{"formula": "ordered CuSnP₁.₅Sb₀.₅", "sg": "C2", "xc": "DFT (r2SCAN)", "mean distance from the Cu site to its 4 nearest neighbours [Å]": 2.334}